transition-state theory on rev-vdW-DF2//r2SCAN+rVV10 gives the etch step Cl2(g) → Cl (on a further Si) + Cl (on a further Si), with the surface's Si-Si and Si-Si parted (the first reaction of Cl2 near the Si-Si back bond of (*Si)SiCl3; once the site has reacted with 2 HCl) on Si(111) with every top Si atom bearing a single H (1.15 nm² cell) (remark: r2SCAN+rVV10 missed its lab check on barriers; another bond may react more easily) a common logarithm of the reaction frequency per free site in s⁻¹ at 25 °C, gas supplied at 1 Torr of -3.0, a common logarithm of the reaction frequency per free site in s⁻¹ at 250 °C, gas supplied at 1 Torr of -0.3, a common logarithm of the reaction frequency per free site in s⁻¹ at 600 °C, gas supplied at 1 Torr of 1.3, a log10 of the rate coefficient in s⁻¹ for crossing the activation barrier from the adsorbed state, 25 °C of 2.8, a log10 of the rate coefficient in s⁻¹ for crossing the activation barrier from the adsorbed state, 250 °C of 6.9 and a log10 of the rate coefficient in s⁻¹ for crossing the activation barrier from the adsorbed state, 600 °C of 9.1.

HSE06 on r2SCAN+rVV10 geometries predicts that antipolar orthorhombic (Pbca) ZrO2 with Y on 18.8% of the cation sites and compensating vacancies on 4.69% of the O sites (stress-free, one quasi-random Zr26Y6O61 cell) (remark: not checked against measurements; the polar phase is strongly distorted; a more distorted form of the stress-free polar phase is lower; the antipolar phase is strongly distorted; a more distorted form of the stress-free antipolar phase is lower) has a highest occupied level relative to that of the polar Pca2_1 phase, aligned at the anions of -0.01 eV and a ΔEC relative to the polar Pca21 phase (aligned at the anions) of -0.04 eV.

r2SCAN+rVV10 gives HfO2 (polar orthorhombic, No. 29) doped with La on 12.5% of cation sites and F on 6.25% of anion sites (stress-free, one quasi-random Hf28La4O60F4 cell) (remark: not checked against measurements) a lattice constant a of 5.302 angstrom, a lattice parameter b of 5.097 angstrom and a lattice constant c of 5.155 angstrom.

RPBE//r2SCAN+rVV10 gives the reaction C2H2(g) → C2H2* (addition to dangling bonds; one C atom bonds to each site) at the two atoms of one dimer (bare Ge and bare Ge) on otherwise H-covered Si(001) with a (2×1) reconstruction (2.36 nm² cell) (remark: r2SCAN+rVV10 missed its lab check on barriers) an activation barrier relative to the adsorbed state of 0.23 eV, a relative energy of the transition state (zero = separated reactants) of 0.20 eV and an energy barrier of the reverse step of 1.63 eV.